First-principles data

compound & space group & system & functional & calculated VBM–CBM gap [eV] & lab value \\
\hline
L12 FePd3 & Pm-3m & (311) surface, 6.9 Å film & HSE03 & 0.00 & bulk FePd3 (Pm-3m): band gap 0 eV (a metal, no gap) \\